First-principles data

Compound & Symmetry & Case & Theory & Remark & Result & lab value \\
\hline
CuSiO$_{3}$ & Pmma, orthorhombic & +1% biaxial strain parallel to (001) & r2SCAN+D3(BJ) & not the ground state & maximum site-projected spin moment 0.723 μB; energy relative to the unstrained structure 1.306 meV atom⁻¹; direction-averaged in-plane stress σ$_{ip}$ (positive for tension) 1.848 GPa & - \\
SmOBr & P4/nmm, tetragonal & - & HSE06 & doubtful: it relaxed to a cell whose proportions differ from the given one's by over 8% & maximum site-projected spin moment 4.888 μB & - \\
BeHgMnSe$_{3}$ & Imm2, orthorhombic & - & r2SCAN+rVV10 & not the ground state & maximum site-projected spin moment 4.408 μB & - \\
MnZn$_{3}$Te$_{4}$ & P$\bar{4}$2m, tetragonal & +1.6% biaxial (110) strain at constant perpendicular cell length & r2SCAN+rVV10 & - & maximum site-projected spin moment 4.543 μB & - \\
CrF$_{3}$ & R$\bar{3}$c, rhombohedral & - & mTASK & - & maximum site-projected spin moment 3.060 μB & ordered moment = 3 μB (for Cr, 4.2 K) \\
MgCdHgCuO4 & Cm & - & HSE06 & - & maximum site-projected spin moment 0.741 μB & - \\
Ba$_{3}$VSe$_{5}$ & I4/mcm, tetragonal & - & M06-2X & - & maximum site-projected spin moment 1.220 μB & - \\
Sr$_{2}$Mn$_{2}$OSe$_{2}$F$_{2}$ & I4/mmm, tetragonal & - & PBEsol+SOC & - & maximum site-projected spin moment 4.164 μB; largest absolute orbital contribution to an atom's magnetic moment 0.001 μB & - \\